Calculated properties

With DFT-HSE06, we obtain for La2PdPtGa4Al8 in I4/mmm a calculated band gap of 0.00 eV.

Calculations on the (11-20) surface of BaSrPt2Ga2 in P-3m1 (8.7 Å film) with DFT-HSE06 yield a calculated band gap of 0.00 eV.

With GLLB-SC, we obtain for SrHF in P4/nmm a calculated band gap of 6.32 eV.

Calculations on a (101) slab of Cu2SiSe4 in I-42m (9.5 Å thick) with DFT-HSE06 yield a calculated band gap of 0.00 eV.